## NbW4VC6 (niobium tungsten vanadium carbide) (P-6m2)
HSE06 results
remark: doubtful: it includes the strain energy of another functional's geometry
ΔHf: -0.19 eV per atom

## aluminum monoselenide (AlSe) (Fm-3m), with the lattice vectors of InSe
HSE06 results
theoretical band-gap energy: 0.00 eV

## silver metaphosphate (AgPO3) (C2/m), with the lattice vectors of AgAsO3
LDA results
theoretical direct gap Eg,dir: 0.424 eV

## In2Al3As3Bi2 (Imm2), on the lattice of In2Al3As3Sb2
HSE06 results
theoretical band-gap energy: 0.43 eV

## BaGaSb (barium gallium antimonide) (P3m1)
r2SCAN results
theoretical direct gap Eg,dir: 0.772 eV

## Al (R-3m)
PBEsol results
D_calc: 2.770 g/cc
mean nearest-neighbour distance: 2.831 Å
cell length a: 2.846 Å
c-axis lattice parameter: 6.917 Å
average first-shell bond length around the Al site: 2.836 Å
expt.: Al (cubic, Fm-3m): density = 2.7 g/cm³ (293 K)

## MgZn2SSe2 (Cm)
PBEsol results
ΔHf: -0.89 eV per atom

## ZnBi2ZrO6 (zinc bismuth zirconium oxide) (R3)
TM results
ΔHf: -1.98 eV per atom

## CaMgFe4O6 (C2/m)
HSE06 results
net spin moment: 1.33 μB/atom

## Hf6PtAl2 intermetallic (P-62m), -3% equibiaxial strain in (11-20), other strain components zero
SevenNet-0 (machine-learned potential) results
E_strain: 30.07 meV per atom
⟨σ∥⟩ (tension positive): -8.415 GPa

## CuSn2 intermetallic (Fm-3m)
SevenNet-0 (machine-learned potential) results
ΔHf: 0.02 eV per atom

## coesite (silica), +1% equibiaxial strain in (010), other strain components zero
HSE06+BSE results
exciton binding energy (lowest direct state): 1.007 eV
n_BSE(589 nm): 1.642
expt.: unstrained SiO2 (moganite, C2/c): refractive index = 1.52 (at 589 nm, mean index); unstrained SiO2 (α-quartz, P3121): exciton binding energy = 0.6 eV (single crystal, approximate, absorption edge minus first exciton peak)

## Ag2InBS4 (I-4), +1% biaxial strain in the (001) plane
rMS-RPBEl results
E_strain: 0.741 meV per atom
⟨σ∥⟩ (tension positive): 0.611 GPa

## Ta3Ag intermetallic (Cmmm)
r2SCAN results
λ: 0.602
electron MFP at 300 K: 5.016 nm

## Sr2Cu intermetallic (I4/mmm)
SevenNet-l3i5 (machine-learned potential) results
lowest zone-centre optic mode frequency (negative when imaginary): 54.70 cm⁻¹

## Heusler MnCo2Sb
revTPSS results
net spin moment: 1.50 μB/atom